Calculated properties

With ωB97M-V//r²SCAN+rVV10, we obtain for the reaction O-H* + HfCp2Cl2 → O-Hf(C5H5)2Cl* + HCl (first ligand exchange) on hydroxylated (101) surface of α-cristobalite SiO2, 4.9 OH nm⁻², all single silanols (surface supercell of 1.63 nm²) (remark: r2SCAN+rVV10 missed its lab check on barriers) an activation energy (largest minimum-to-saddle rise) of 0.52 eV and a ΔE‡_rev, largest rise from a minimum to a saddle of 0.38 eV.